Relaxed structures from a DFT study of the reaction CH3OH* + F* → CH3O* + HF* on Ir(211) precovered with 12.8 F per nm²

They can include metastable forms and reference structures, such as a clean host or a free molecule. Learned potentials proposed many of the starting structures, and made any amorphous part.

A slab (F14Ir72), relaxed in rev-vdW-DF2 with the first 36 atoms held:
86
Lattice="10.5678 0 0 -2.1136 10.3543 0 0 0 25" pbc="T T F"
Ir 9.511 0.863 6
Ir 7.397 2.589 6
Ir 5.284 4.314 6
Ir 3.17 6.04 6
Ir 1.057 7.766 6
Ir -1.057 9.492 6
Ir 3.523 0 6.788
Ir 1.409 1.726 6.788
Ir -0.705 3.451 6.788
Ir 7.75 5.177 6.788
Ir 5.636 6.903 6.788
Ir 3.523 8.629 6.788
Ir 5.988 0.863 7.575
Ir 3.875 2.589 7.575
Ir 1.761 4.314 7.575
Ir -0.352 6.04 7.575
Ir 8.102 7.766 7.575
Ir 5.988 9.492 7.575
Ir 0 0 8.363
Ir 8.454 1.726 8.363
Ir 6.341 3.451 8.363
Ir 4.227 5.177 8.363
Ir 2.114 6.903 8.363
Ir 0 8.629 8.363
Ir 2.466 0.863 9.151
Ir 0.352 2.589 9.151
Ir 8.806 4.314 9.151
Ir 6.693 6.04 9.151
Ir 4.579 7.766 9.151
Ir 2.466 9.492 9.151
Ir 7.045 0 9.938
Ir 4.932 1.726 9.938
Ir 2.818 3.451 9.938
Ir 0.705 5.177 9.938
Ir -1.409 6.903 9.938
Ir 7.045 8.629 9.938
Ir 9.499 0.84 10.745
Ir 7.398 2.568 10.711
Ir 5.275 4.306 10.683
Ir 3.152 6.04 10.71
Ir 1.037 7.748 10.739
Ir -1.072 9.479 10.741
Ir 1.396 1.7 11.513
Ir 9.862 3.425 11.474
Ir 7.711 5.162 11.477
Ir 5.61 6.879 11.52
Ir 3.511 8.61 11.518
Ir 1.401 10.336 11.515
Ir 5.977 0.858 12.3
Ir 3.875 2.586 12.291
Ir 1.771 4.3 12.266
Ir -0.368 6.056 12.269
Ir 8.076 7.731 12.312
Ir 5.973 9.463 12.311
Ir 6.327 3.433 13.032
Ir 4.212 5.149 13.029
Ir 0.023 0.015 13.112
Ir 8.483 1.755 13.101
Ir 2.151 6.945 13.094
Ir 0.023 8.678 13.094
Ir 2.507 0.924 13.8
Ir 0.364 2.639 13.792
Ir 8.81 4.333 13.751
Ir 6.696 5.994 13.826
Ir 4.608 7.758 13.831
Ir 2.511 9.534 13.814
Ir 0.617 5.093 14.514
Ir 4.983 1.834 14.572
Ir 2.858 3.541 14.56
Ir 9.08 6.751 14.589
Ir 7.002 8.534 14.584
Ir 4.909 10.337 14.576
F -0.26 8.349 15.141
F 8.215 1.584 15.214
F 1.779 6.571 15.243
F 8.23 10.108 15.186
F 6.283 5.395 15.615
F 4.228 7.266 15.638
F 2.26 0.627 15.678
F 0.11 2.372 15.696
F 2.153 9.168 15.652
F 5.191 2.043 16.422
F 2.921 3.856 16.414
F 6.777 8.214 16.43
F 4.652 10.016 16.416
F 8.995 6.424 16.467
